Calculated properties

a photodiode's simulation (drift-diffusion, with HSE06's gap and carriers and r²SCAN+rVV10's spectrum) predicts that monoclinic ZnIn2TeSe3 (space group P2/m) (remark: for evenly absorbed light, since the calculation absorbs none) has a PD bandwidth of 6.29 GHz and a photodiode saturation current density of 1046.3 A/cm². a photodiode's simulation (drift-diffusion, with HSE06's gap and AMSET on r²SCAN's bands) gives NaTl3Th2Te6 (space group C2/m) a PD bandwidth of 1.15 GHz, a bandwidth-efficiency product of 0.47 GHz, a photodiode saturation current density of 358.1 A/cm² and a quantum efficiency under 530 nm illumination of 41 %. a photodiode's simulation (drift-diffusion, with HSE06's gap and AMSET on r²SCAN's bands) predicts that Ag6Si2O7 (space group P2/c) has a PD bandwidth of 1.10 GHz, a bandwidth-efficiency product of 1.10 GHz, a photodiode saturation current density of 55.5 A/cm² and a quantum efficiency under 355 nm illumination of 100 %. a photodiode's simulation (drift-diffusion, with HSE06's gap and AMSET on r²SCAN's bands) predicts that orthorhombic LaGaO3 (space group Pnma) (remark: for evenly absorbed light, since the calculation absorbs none) has a PD bandwidth of 2.28 GHz and a photodiode saturation current density of 1690.8 A/cm². a photodiode's simulation (drift-diffusion, with HSE06's gap and carriers and r²SCAN+rVV10's spectrum) gives orthorhombic SrYAgS3 (space group Cmcm) (wavelength: 980, thickness: 1000, diameter: 20, bias: 1, gap: HSE06, bands: hse06) (remark: for evenly absorbed light, since the calculation absorbs none) a PD bandwidth of 2.21 GHz and a photodiode saturation current density of 844.2 A/cm². a photodiode's simulation (drift-diffusion, with HSE06's gap and carriers and r²SCAN's spectrum) predicts that orthorhombic ZnSiN2 (remark: for evenly absorbed light, since the calculation absorbs none) has a PD bandwidth of 33.71 GHz and a photodiode saturation current density of 20407.5 A/cm². a photodiode's simulation (drift-diffusion, with HSE06's gap and AMSET on r²SCAN's bands) predicts that orthorhombic SbSeI (space group Pnma) has a PD bandwidth of 1.52 GHz, a bandwidth-efficiency product of 1.52 GHz, a photodiode saturation current density of 479.3 A/cm² and a quantum efficiency under 355 nm illumination of 100 %. a photodiode's simulation (drift-diffusion, with HSE06's gap and AMSET on r²SCAN's bands) gives Sr4CaO5 (space group I4/m) (wavelength: 193, thickness: 2000, diameter: 50, bias: 3, gap: HSE06, bands: semilocal) a PD bandwidth of 2.79 GHz, a quantum efficiency under 193 nm illumination of 100 %, a bandwidth-efficiency product of 2.79 GHz and a photodiode saturation current density of 352.2 A/cm². a photodiode's simulation (drift-diffusion, with HSE06's gap and AMSET on r²SCAN's bands) predicts that trigonal Cs5AgTi6Se27 (space group P31c) has a PD bandwidth of 0.33 GHz, a bandwidth-efficiency product of 0.33 GHz, a photodiode saturation current density of 23.2 A/cm² and a quantum efficiency under 670 nm illumination of 100 %. a photodiode's simulation (drift-diffusion, with HSE06's gap and AMSET on r²SCAN's bands) gives monoclinic KSbP2S6 (space group P21) a PD bandwidth of 0.37 GHz, a bandwidth-efficiency product of 0.37 GHz, a photodiode saturation current density of 31.2 A/cm² and a quantum efficiency under 355 nm illumination of 100 %. a photodiode's simulation (drift-diffusion, with HSE06's gap and carriers and r²SCAN+rVV10's spectrum) predicts that trigonal Mo2Te3Se (space group P3m1) has a PD bandwidth of 12.56 GHz, a bandwidth-efficiency product of 12.51 GHz, a photodiode saturation current density of 1010.7 A/cm² and a quantum efficiency under 850 nm illumination of 100 %. a photodiode's simulation (drift-diffusion, with HSE06's gap and carriers and r²SCAN's spectrum) predicts that tetragonal AgZn2GaO4 (space group I-42m) (remark: for evenly absorbed light, since the calculation absorbs none) has a PD bandwidth of 0.34 GHz and a photodiode saturation current density of 53.9 A/cm². a photodiode's simulation (drift-diffusion, with HSE06's gap and AMSET on r²SCAN's bands) predicts that double perovskite Ba2MgTeO6 has a PD bandwidth of 9.48 GHz, a bandwidth-efficiency product of 9.48 GHz, a photodiode saturation current density of 1497.9 A/cm² and a quantum efficiency under 213 nm illumination of 100 %. a photodiode's simulation (drift-diffusion, with HSE06's gap and AMSET on r²SCAN's bands) gives SnGeS3 (space group P21/c) a PD bandwidth of 0.96 GHz, a bandwidth-efficiency product of 0.96 GHz, a photodiode saturation current density of 150.3 A/cm² and a quantum efficiency under 355 nm illumination of 100 %. a photodiode's simulation (drift-diffusion, with HSE06's gap and AMSET on r²SCAN's bands) predicts that α-SrCN2 (space group Pnma) has a PD bandwidth of 1.27 GHz, a bandwidth-efficiency product of 1.27 GHz, a photodiode saturation current density of 66.54 A/cm² and a quantum efficiency under 193 nm illumination of 100 %. a photodiode's simulation (drift-diffusion, with HSE06's gap and AMSET on r²SCAN's bands) gives Ba4Ge2Te5Se3 (space group P1) a PD bandwidth of 0.83 GHz, a bandwidth-efficiency product of 0.83 GHz, a photodiode saturation current density of 46.9 A/cm² and a quantum efficiency under 355 nm illumination of 100 %. a photodiode's simulation (drift-diffusion, with HSE06's gap and AMSET on r²SCAN's bands) predicts that tetragonal Y3Si6N11 (space group P4bm) has a PD bandwidth of 0.73 GHz, a bandwidth-efficiency product of 0.73 GHz, a photodiode saturation current density of 65.4 A/cm² and a quantum efficiency under 193 nm illumination of 100 %. a photodiode's simulation (drift-diffusion, with HSE06's gap and carriers and r²SCAN's spectrum) predicts that monoclinic Ba2SrMoO6 (space group P21/c) (wavelength: 248, thickness: 2000, diameter: 50, bias: 3, gap: HSE06, bands: hse06) has a PD bandwidth of 1.04 GHz, a quantum efficiency under 248 nm illumination of 100 %, a bandwidth-efficiency product of 1.04 GHz and a photodiode saturation current density of 162.6 A/cm². a photodiode's simulation (drift-diffusion, with HSE06's gap and AMSET on r²SCAN's bands) predicts that orthorhombic GeO2 (space group Fdd2) (wavelength: 160, thickness: 2000, diameter: 50, bias: 3, gap: HSE06, bands: semilocal) has a PD bandwidth of 4.28 GHz, a quantum efficiency under 160 nm illumination of 100 %, a bandwidth-efficiency product of 4.28 GHz and a photodiode saturation current density of 160.1 A/cm². a photodiode's simulation (drift-diffusion, with HSE06's gap and AMSET on r²SCAN's bands) gives hexagonal Li8TiS6 (space group P63cm) a PD bandwidth of 0.31 GHz, a bandwidth-efficiency product of 0.31 GHz, a photodiode saturation current density of 13.4 A/cm² and a quantum efficiency under 193 nm illumination of 100 %. a photodiode's simulation (drift-diffusion from r²SCAN and HSE06, with an input set by hand) gives monoclinic In2HfS3 (space group P21/m) (wavelength: 487, thickness: 500, diameter: 5, bias: 0, gap: HSE06, bands: semilocal, shift: 0.41) (remark: with an input set by hand) a PD bandwidth of 5.71 GHz, a quantum efficiency under 487 nm illumination of 100 %, a bandwidth-efficiency product of 5.71 GHz and a photodiode saturation current density of 748.2 A/cm². a photodiode's simulation (drift-diffusion, with HSE06's gap and AMSET on r²SCAN's bands) predicts that wurtzite ZnS (space group P63mc) (remark: for evenly absorbed light, since the calculation absorbs none) has a PD bandwidth of 15.07 GHz and a photodiode saturation current density of 4834.6 A/cm². a photodiode's simulation (drift-diffusion, with HSE06's gap and AMSET on r²SCAN's bands) gives cubic RhSbS (space group P213) a PD bandwidth of 18.68 GHz, a bandwidth-efficiency product of 18.68 GHz, a photodiode saturation current density of 5893.1 A/cm² and a quantum efficiency under 405 nm illumination of 100 %. a photodiode's simulation (drift-diffusion, with HSE06's gap and carriers and r²SCAN's spectrum) gives Si (remark: for evenly absorbed light, since the calculation absorbs none) a PD bandwidth of 98.73 GHz and a photodiode saturation current density of 36078.5 A/cm².